Computed values

With HSE06 (relaxed in HSE06) + transition-state theory with r2SCAN prefactors, we obtain for oxygen vacancy, low-density amorphous InGaZnO₄, 5.53 g/cc (168-atom sample no. 2) (remark: a learned potential made the glass; not checked against measurements) an Ea(D) of the defect (q = +2, 100–400 °C) of 1.54 eV and a log₁₀(D₀ / cm² s⁻¹) for charge state +2, 100–400 °C of -2.6.